First-principles data

## BaScAlB2O7 in R3, No. 146
PBEsol results
remark: doubtful
hole effective mass m_h* harmonically averaged over directions: 6.529 m0

## VSn3O8 in Immm, No. 71
r²SCAN results
remark: doubtful
hole effective mass m_h* harmonically averaged over directions: 3.151 m0

## Cs3Sn2PbI9 in P-3m1, No. 164
r²SCAN results
hole effective mass m_h* harmonically averaged over directions: 0.077 m0

## Ba2SO5 in C2/m, No. 12
PW91 results
remark: doubtful
hole effective mass m_h* harmonically averaged over directions: 3.073 m0